Calculated properties

rVV10 gives Hf2TaSe6 [C2/m] a lowest Γ-point phonon frequency excluding acoustic modes (imaginary reported as negative) of 47.86 cm⁻¹. r²SCAN+D3(BJ) gives a two-dimensional crystal of AgNCO [P21/m] (3L) a reciprocal of the direction-averaged inverse hole effective mass of 1.482 m_e. DFT (r2SCAN) gives an iridium atom occupying a tin lattice site in hexagonal Ti3Sn (1 out of 6) a lattice parameter along the a axis of 5.812 angstrom, a c lattice constant of 4.785 angstrom, an average of the 12 shortest interatomic distances from the doping site of 2.850 angstrom and a volume change per atom of -1.871 %. HISS gives GaAlS2Se [Cm] a theoretical Eg (direct) of 3.606 eV and a reciprocal of the direction-averaged inverse hole effective mass of 0.956 m_e. hybrid DFT (HSE06) predicts that a niobium atom occupying a zirconium lattice site in CrTi2ZrN4 [P4/mmm] (1 out of 4) (remark: doubtful) has a total spin magnetic moment of the cell of 6.901 μB. DFT (r2SCAN) gives the (110) face of La4YAu5 [P4/mmm] (5.2 Å thick film) a work function Φ of 2.86 eV. DFT (PBEsol) gives BaAg2GeSeTe3 [P1] a lattice parameter along the a axis of 6.722 angstrom, a length of lattice vector b of 6.738 angstrom and a c lattice constant of 6.857 angstrom. DFT (r2SCAN) predicts that the (10-11) face of YAlSi2 [P-3m1] (10.1 Å thick film) has a work function Φ of 4.27 eV. DFT (r2SCAN) gives Cs2RuF2I2Br2 [Fmmm] a V/N of 35.6 Å³/atom. OFR2 gives a neutral interstitial hydrogen atom in CdS [R3m] (24 atoms/cell) (remark: doubtful: the moment doesn't fit the electron count, so bands are partly filled on this k-mesh) a total spin magnetic moment of the cell of 0.777 μB and a maximum site-projected spin moment of 0.145 μB. HISS gives the (010) face of Ca2PdCuAl4 [Amm2] (10.4 Å thick film) a density of states within about 0.2 eV of the Fermi energy of 0.384 states/eV per atom. WC gives K2SBrCl5 [I4mm] a theoretical electronic band gap of 1.77 eV.